Simulation summary

[r2SCAN+rVV10] CdGe2I6 [C2/m]: enthalpy of formation = -0.7 eV/atom
[DFT (r2SCAN)] Mo6PtGa [Pm-3]: enthalpy of formation = -0.2 eV/atom
[rVV10] TiSnSeTe3 [P3m1]: enthalpy of formation = -0.3 eV/atom
[DFT (LDA)] K2AuCuSe2 [C2/m]: enthalpy of formation = -0.7 eV/atom
[MS-B86bl] CaPbCdO2Cl2 [Cm]: enthalpy of formation = -1.6 eV/atom
[r2SCAN+SOC] ZrPt5Sb [P4/mmm]: enthalpy of formation = -0.7 eV/atom
[PET-OMat-S+D3(BJ) (machine-learned potential)] ZrSnSSe3 [Cm]: enthalpy of formation = -0.9 eV/atom
[rVV10] Bi4S4I3Cl [P3m1]: enthalpy of formation = -0.7 eV/atom
[MS0] MgTeO4 [I-4]: enthalpy of formation = -1.6 eV/atom
[r2SCAN+D3(BJ)] ordered Ta0.5Nb2.5Si2 [P4/m]: enthalpy of formation = -0.7 eV/atom
[TM] VZn3 [Cmcm] (remark: doubtful: it includes the strain energy of another functional's geometry): enthalpy of formation = 0.0 eV/atom
[DFT (r2SCAN)] Pt2Mo-type VNi2 [Immm]: enthalpy of formation = -0.2 eV/atom
[hybrid DFT (HSE06)] FrPdH2 [Cmcm]: enthalpy of formation = -0.3 eV/atom
[DFT (r2SCAN)] Mg3Pt2Au [P4/mmm]: enthalpy of formation = -0.8 eV/atom
[rev-vdW-DF2] HgSiAsH [P3m1]: enthalpy of formation = 0.0 eV/atom
[DFT (r2SCAN)] K4H3Br [Pmmm]: enthalpy of formation = -0.7 eV/atom
[AM05] BaCaSr2Au8 [C2/m] (remark: doubtful: it includes the strain energy of another functional's geometry): enthalpy of formation = -0.6 eV/atom
[DFT (r2SCAN)] Ca2PtZn [Amm2]: enthalpy of formation = -0.7 eV/atom
[WC] Ba3SiSe3SO [Cm] (remark: doubtful: it includes the strain energy of another functional's geometry): enthalpy of formation = -1.8 eV/atom
[DFT (PBEsol)] Mo2Ga2C [P63/mmc]: enthalpy of formation = -0.2 eV/atom
[DFT (LDA)] ordered SrS0.5Se0.5 [R3m]: enthalpy of formation = -2.3 eV/atom
[DFT (r2SCAN)] Re3FeB4 [Pm]: enthalpy of formation = -0.2 eV/atom
[hybrid DFT (HSE06)] Zr2N [P42/mnm] (remark: doubtful: it includes the strain energy of another functional's geometry): enthalpy of formation = -1.3 eV/atom
[r2SCAN+rVV10] Cu2HgSiSe2Te2 [Fmm2] (remark: doubtful: it includes the strain energy of another functional's geometry): enthalpy of formation = -0.2 eV/atom
[DFT (LDA)] Cd3Hg3Se2S4 [Cm] (remark: doubtful: it includes the strain energy of another functional's geometry): enthalpy of formation = -0.4 eV/atom
[DFT (PBEsol)] CdZnSe2 [Cm]: enthalpy of formation = -0.6 eV/atom
[PET-MAD-S 1.6 (machine-learned potential)] Ag3Cu [I4/mmm]: enthalpy of formation = 0.1 eV/atom
[r2SCAN+D3(BJ)] PtBr2ClI [C2/m]: enthalpy of formation = -0.5 eV/atom
[hybrid DFT (HSE06)] Li6YLuAs4 [C2/m]: enthalpy of formation = -1.1 eV/atom
[PBEsol+D3(BJ)] NaScOsH6 [F-43m]: enthalpy of formation = -0.5 eV/atom
[PET-MAD-S 1.6 (machine-learned potential)] Ac2YTl3Te6 [C2/m]: enthalpy of formation = -1.3 eV/atom
[DFT (r2SCAN)] PbGe2Si7 [R3m]: enthalpy of formation = 0.1 eV/atom